DFT results

pristine Mo(110), reaction aniline → NHPh* + H* (by N-H scission), simulation cell cross-section 1.12 nm² | rev-vdW-DF2//r2SCAN+rVV10 (remark: not checked against measurements) | ΔEr for forming the adsorbed products from the non-interacting reactants, with the surface annealed -3.34 eV
reaction Al(CH3CH(CH2)CH3)(iPr-amd)* → Al(iPr-amd)* + CH3CH(CH2)CH3* on Al/Co-terminated CoAl(110), iPr-amd: N,N'-diisopropylacetamidinate | rev-vdW-DF2 (remark: this method puts whole depositions too far uphill) | ΔEr (each adsorbed species calculated separately) -0.36 eV